Calculated properties

With r2SCAN+D3(BJ), we obtain for a Cr(Sb) center in rhombohedral diantimony tritelluride (1 of 14 replaced) a computed maximum gap around the Fermi energy of 0.221 eV and a computed E_gap (HOMO-LUMO) of 0.221 eV. Experimentally, undoped Sb2Te3 (rhombohedral, R-3m) has a band gap of 0.3 eV. Calculations on a neutral O interstitial in RbCa2Cl5 (space group Immm) (32-atom cell, from the pure elements) with AM05 (remark: doubtful: it includes the strain energy of another functional's geometry) yield an E_form of 0.7 eV. With r2SCAN+rVV10, we obtain for monoclinic ordered Sc2Se1.5S0.5Te (space group #8) a ΔEf of -1.8 eV per atom. Calculations on cubic Ti3NbAl12 (space group #229) with DFT-HSE06 yield a DOS within ~0.4 eV of EF of 0.448 states/eV per atom. With DFT-r2SCAN, we obtain for a Sb(Se) center (site 2 of 2) in tetragonal LaLuCu2O2Se2 (space group #99) (1 of 8 replaced) a lattice parameter a of 3.944 Å, a c lattice constant of 8.891 Å, a ⟨d⟩ from the doped site to its 4 NNs of 2.558 Å and a ΔV/V (per-atom volumes) of 1.899 %. Calculations on In3Al2P5 (space group C2/m) with PET-MAD-S 1.6 (machine-learned potential) yield a frequency of the lowest Γ-point optical mode (negative values denote imaginary frequencies) of 75.24 1/cm. Calculations on monoclinic ordered FeSi1.25Ge0.75 (space group #5) with AM05 (remark: doubtful: it includes the strain energy of another functional's geometry) yield a formation energy referenced to the P42/mnm phases of FeGe2 and FeSi2 of 17.31 meV per atom. With r2SCAN+D3(BJ)-ATM, we obtain for a neutral Va(Sc) center (site 4 of 5) in monoclinic YSc5AlN7 (space group #8) (pure-element reservoirs, 42-atom supercell) an E_form of 10.2 eV. With DFT-HSE06, we obtain for a neutral Pt-on-Pd antisite in PtPdS4 (space group P21/c) (24-atom cell) a computed maximum gap around the Fermi energy of 1.298 eV and a computed E_gap (HOMO-LUMO) of 1.298 eV. With DFT-r2SCAN, we obtain for the (110) surface of MnFe3CoNi (space group P4mm) (6.9 Å film) a DOS within ~0.2 eV of EF of 0.754 states/eV per atom, a spin polarization near the Fermi level of -53.08 % and a largest local spin magnetic moment μ_spin of 3.829 μ_B. With DFT-HSE06, we obtain for a neutral Va(Mg) center in orthorhombic MgRuSi4 (space group #69) (pure-element reservoirs, 24-atom supercell) (remark: doubtful: it includes the strain energy of another functional's geometry) an E_form of 1.3 eV. Calculations on Sb substituting for Ge (6-fold site) in Ca3Mg4Ge4 (space group C2/m) (1 in 12) with DFT-r2SCAN yield an energy of substitution of -0.1 eV. Calculations on tetragonal LaRhGeO (space group #129) with MACE-MPA-0 (machine-learned potential) yield an atomic volume of 18 Å3/atom. With DFT-PBEsol, we obtain for a Sb(Ti) center in orthorhombic TiGe3O8 (space group #47) (1 of 4 replaced) a computed maximum gap around the Fermi energy of 1.367 eV and a computed E_gap (HOMO-LUMO) of 0.000 eV. With r2SCAN+SOC, we obtain for a neutral Au(Ga) center (site 1 of 2) in orthorhombic V12AuGa3 (space group #47) (periodic cell with 32 atoms) a DOS within ~0.4 eV of EF of 1.226 states/eV per atom. Calculations on orthorhombic LiCu2AgO4 (space group #25) with rSCAN yield a DOS within ~0.4 eV of EF of 0.402 states/eV per atom. With DFT-r2SCAN, we obtain for B substituting for S (6-fold site) in V3S4 (space group P63/m) (1 in 16) a DOS within ~0.4 eV of EF of 0.544 states/eV per atom. With HISS, we obtain for rhombohedral KTlO2 (space group #166) a computed bandgap energy of 2.8 eV. Calculations on the (100) surface of tetragonal ZnIn2SnSb4 (space group #121) (16.0 Å thick film) with PET-MAD-S 1.6 (machine-learned potential) yield a surface formation energy of 0.7 J/m2. Calculations on Ba2Ru2AsP (space group Imma) with r2SCAN+SOC yield a ΔEf of -0.9 eV per atom. Calculations on the (11-20) surface of hexagonal SrAl2 (space group #191) (13.9 Å thick film) with DFT-r2SCAN (remark: doubtful: it includes the strain energy of another functional's geometry) yield a surface formation energy of 1.1 J/m2. With mBEEF, we obtain for orthorhombic BaMo2F8 (space group #71) (remark: not the ground state) a largest local spin magnetic moment μ_spin of 2.614 μ_B. Calculations on a Pb(Al) center in orthorhombic Ga5AlSb6 (space group #25) (1 of 4 replaced) with DFT-r2SCAN (remark: doubtful: the k-mesh, or the interpolation on it, may be too coarse) yield a ⟨d⟩ from the doped site to its 4 NNs of 2.907 Å. Calculations on hexagonal Y5Sn3 (space group #193) with HSEsol yield a DOS within ~0.4 eV of EF of 0.465 states/eV per atom. Calculations on ScSe (space group P-6m2) with HSEsol yield a DOS within ~0.4 eV of EF of 0.887 states/eV per atom. Calculations on the (110) surface of AgMnBr3 (space group C2/m) (11.5 Å film) with r2SCAN+rVV10 yield a net magnetization of 1.0 μ_B/atom. Calculations on tetragonal Co2ZnGe (space group #123) with DFT-PBEsol (remark: without LO-TO splitting) yield a highest phonon wavenumber at q = 0 (without LO–TO splitting) of 259 1/cm. With r2SCAN+D3(BJ)-ATM, we obtain for the (0001) surface of trigonal Sc6Sn2O (space group #164) (10.2 Å thick film) a surface formation energy of 1.5 J/m2. Calculations on a neutral H interstitial in AgSbO3 (space group C2/m) (30-atom cell) with DFT-HSE06 yield a computed maximum gap around the Fermi energy of 1.382 eV and a computed E_gap (HOMO-LUMO) of 0.000 eV. When undoped AgSbO3 (phase not stated) is measured, the band gap is 2.4 eV. Calculations on a neutral Pd(i) center in trigonal Hf2PdNi3Al2 (space group #156) (periodic cell with 32 atoms) with mBEEF yield a DOS within ~0.4 eV of EF of 0.536 states/eV per atom. Calculations on tetragonal ScHfSn (space group #129) with rev-vdW-DF2 yield a DOS within ~0.2 eV of EF of 0.694 states/eV per atom. With DFT-r2SCAN, we obtain for the (001) surface of cubic Ta3Al2C (space group #213) (8.8 Å thick film) a computed bandgap energy of 0.0 eV.